First-principles data

PBEsol ΔSCF on r²SCAN+rVV10 geometries run on surface-hydroxylated m-ZrO2(-111) (4.5 OH_br/nm²), surface O atom (bonded to 3 Zr, and to Zr of the adsorbate; 0.8 Å below the adsorbate-free surface's top heavy atom) beside the adsorbed product of the step O-H* + ZrCp(NMe2)3 → O-Zr(C5H5)(NMe2)2* + HNMe2, surface coverage 0.75 nm⁻² (remark: its lab check passed, but had no case like this; the product may have lower forms) finished: O 1s core-electron binding energy (CEBE) from the adsorbate-free substrate's vacuum level on a scale anchored to one measured line = 534.77 eV, O 1s relative binding energy (substrate line set to zero) = -0.06 eV
r²SCAN ΔSCF on r²SCAN+rVV10 geometries run on a-HfO2 (6.7 OH/nm²), surface O atom (bonded to 2 H and Hf; donating 2 H bonds to O; 3.0 Å below the adsorbate-free surface's top heavy atom) beside intact adsorbed hexafluoroacetylacetone (enol), surface coverage 0.84 nm⁻² (remark: its lab check passed, but had no case like this; one small patch, and a learned potential made the glass; at best metastable, as a reacted form is lower; a bond of the surface opens) finished: O 1s core-electron binding energy (CEBE) from the adsorbate-free substrate's vacuum level on a scale anchored to one measured line = 537.36 eV, O 1s relative binding energy (substrate line set to zero) = 3.01 eV, O 1s initial-state shift vs. the substrate line = 1.43 eV, relaxation contribution to the O 1s chemical shift with respect to the substrate peak = 1.58 eV
HSE06 ΔSCF run on Al2O3/SiO2/(001) Si heterostructure, mean line of the regular O atoms inside the amorphous Al2O3 in a stack (remark: one small model of the interface; includes this model's interface dipole) finished: O 1s core-electron binding energy (CEBE) from the Si VBM, anchored to one measured line = 531.64 eV
r²SCAN ΔSCF on r²SCAN+rVV10 geometries run on a-Al2O3 (7.2 OH/nm²), O atom (bonded to C, and to Al of the surface) of intact adsorbed tBuCOOH, surface coverage 0.90 nm⁻² (remark: one small patch, and a learned potential made the glass; the surface is metastable, as it has a lower form) finished: O 1s core-electron binding energy (CEBE) from the adsorbate-free substrate's vacuum level on a scale anchored to one measured line = 538.31 eV, O 1s relative binding energy (substrate line set to zero) = 2.28 eV, O 1s initial-state shift vs. the substrate line = 1.85 eV, relaxation contribution to the O 1s chemical shift with respect to the substrate peak = 0.43 eV
HSE06 ΔSCF on r²SCAN+rVV10 geometries run on bare GaAs(110) surface, O atom (bonded to C, and to Ga of the surface) of intact adsorbed acetic acid, surface coverage 0.74 nm⁻² (remark: its lab check passed, but had no case like this; less sure, as electrons probably drifted into a level that the hole pulls down) finished: O 1s core-electron binding energy (CEBE) from the adsorbate-free substrate's vacuum level on a scale anchored to one measured line = 537.88 eV
r²SCAN ΔSCF on r²SCAN+rVV10 geometries run on bare Cu(111), O atom (bonded to Mo) of intact adsorbed MoO2Cl2, coverage 1.14 per nm² (remark: its lab check passed, but had no case like this; partly dissociated, with a bond stretched by over 18%; at best metastable, as a reacted form is lower) finished: O 1s binding energy (referenced to the Fermi level, calibrated to one measured line) = 529.82 eV
PBEsol ΔSCF on r²SCAN+rVV10 geometries run on α-cristobalite SiO2 (101) with silanol number αOH = 4.9 nm⁻² (single silanols), surface O atom (bonded to Si, and to Hf of the adsorbate; 0.3 Å below the adsorbate-free surface's top heavy atom) beside the adsorbed product of the step O-HfCl3* + MeOH → O-HfCl2(OMe)* + HCl (earlier: HfCl4 binds at O-H and loses Cl as HCl), surface coverage 0.61 nm⁻² (remark: its lab check passed, but had no case like this; the product may have lower forms) finished: O 1s core-electron binding energy (CEBE) from the adsorbate-free substrate's vacuum level on a scale anchored to one measured line = 537.12 eV, O 1s relative binding energy (substrate line set to zero) = -0.82 eV
PBEsol ΔSCF on r²SCAN+rVV10 geometries run on (0001) face of ruthenium with 25% of its hcp hollows filled by oxygen in a 2×2 superstructure, surface O atom (bonded to 3 Ru, and to Sn of the adsorbate; level with the adsorbate-free surface's top heavy atom) beside reacted SnCl4 (split into Cl3Sn (on O and Ru) and Cl (on Ru)), surface coverage 0.99 nm⁻² (remark: its lab check passed, but had no case like this; other products may be lower) finished: O 1s binding energy (referenced to the Fermi level, calibrated to one measured line) = 531.14 eV
PBEsol ΔSCF on r²SCAN+rVV10 geometries run on clean W(110) surface, O atom (in C8H8O2Ru; bonded to C, and to W of the surface; one of 2 alike) of reacted tricarbonyl(1,3-cyclohexadiene)ruthenium (split into C8H8O2Ru (on W) and CO (on W)), surface coverage 0.88 nm⁻² (remark: its lab check passed, but had no case like this; other products may be lower) finished: O 1s binding energy (referenced to the Fermi level, calibrated to one measured line) = 530.91 eV
LAK ΔSCF on r²SCAN geometries run on W(110)/m-HfO2(010)/W(110) MIM structure with 5.6 added oxygen atoms per nm², O atom (bonded to 1 Al at 1.89 Å, 1 W at 2.01 Å and 1 Hf at 2.09 Å; bonded to the added Al; 2.0 Å into the monoclinic HfO2(010) from the electrode's outer plane) at Al on Hf's site (3.0 Å into the monoclinic HfO2(010) from the electrode's outer plane) in a stack (remark: atoms' shifts narrowly missed their lab check; one small model of the interface; the oxide's binding energies are probably too high) finished: O 1s binding energy relative to the Fermi level, calibrated to one measured line = 530.00 eV
HSE06 ΔSCF on r²SCAN+rVV10 geometries run on amorphous InGaZnO4 with 6.9 OH per nm², surface O atom (bonded to Ga, and to Hf of the adsorbate; 0.3 Å below the adsorbate-free surface's top heavy atom) beside the adsorbed product of the step O-H* + Hf(NMe2)4 → O-Hf(NMe2)3* + HNMe2, coverage 0.86 per nm² (remark: its lab check passed, but had no case like this; one small patch, and a learned potential made the glass; the surface is metastable, as it has a lower form; the product may have lower forms) finished: O 1s core-electron binding energy (CEBE) from the adsorbate-free substrate's vacuum level on a scale anchored to one measured line = 534.88 eV, O 1s relative binding energy (substrate line set to zero) = 0.34 eV
r²SCAN ΔSCF on r²SCAN+rVV10 geometries run on clean hexagonal La2O3(0001), surface O atom (bonded to 4 La; 1.0 Å below the adsorbate-free surface's top heavy atom) beside the adsorbed product of the step SiMe3(NMe2) → SiMe3* + NMe2*, surface coverage 0.83 nm⁻² (remark: its lab check passed, but had no case like this; the product may have lower forms; a little less sure, as it converged slowly) finished: O 1s core-electron binding energy (CEBE) from the adsorbate-free substrate's vacuum level on a scale anchored to one measured line = 532.94 eV
PBEsol ΔSCF on r²SCAN+rVV10 geometries run on clean Mo(110) surface, O atom (bonded to Mo, and to 3 Mo of the surface) of intact adsorbed MoO2Cl2, surface coverage 0.89 nm⁻² (remark: its lab check passed, but had no case like this; partly dissociated, with a bond stretched by over 18%; at best metastable, as a reacted form is lower) finished: O 1s binding energy (referenced to the Fermi level, calibrated to one measured line) = 531.11 eV
LAK ΔSCF on r²SCAN geometries run on metal-insulator-metal structure with Ru(0001) electrodes and an amorphous HfO2 dielectric, O atom (bonded to 3 Hf at 2.02 to 2.15 Å; 1.6 Å from the defect's centre; 3.1 Å into the amorphous HfO2 from the electrode's outer plane) at an O vacancy (2.2 Å into the amorphous HfO2 from the electrode's outer plane) in a stack (remark: atoms' shifts narrowly missed their lab check; one small model of the interface; the stack has a lower, rebuilt form; includes a wider rearrangement of the stack; the oxide's binding energies are probably too high) finished: O 1s binding energy relative to the Fermi level, calibrated to one measured line = 530.31 eV
PBEsol ΔSCF on r²SCAN+rVV10 geometries run on bare Ir(111), O atom (bonded to C, and to Ir of the surface; accepting an H bond from O) of intact adsorbed acetylacetone (enol), coverage 0.98 per nm² (remark: its lab check passed, but had no case like this) finished: O 1s binding energy (referenced to the Fermi level, calibrated to one measured line) = 530.57 eV
r²SCAN ΔSCF on r²SCAN+rVV10 geometries run on bare NiAl(110) surface, O atom (bonded to H and C) of intact adsorbed acetic acid, surface coverage 1.08 nm⁻² (remark: its lab check passed, but had no case like this; at best metastable, as a reacted form is lower) finished: O 1s binding energy (referenced to the Fermi level, calibrated to one measured line) = 533.68 eV